{"formula": "ScBiSb₂Se₆", "case": "neutral vacancy on the Se sublattice (V_Se) (site 6 of 6) in a sheet, calculated in a cell of 20 atoms", "xc": "GGA-PBEsol", "remark": "doubtful", "ionisation energy [eV]": 4.79}
{"formula": "Rh₂In₂Sn", "sg": "No. 127", "case": "(100) slab, d_slab = 3.5 Å", "xc": "HSE", "DOS within ~0.2 eV of EF [states/eV per atom]": 0.510}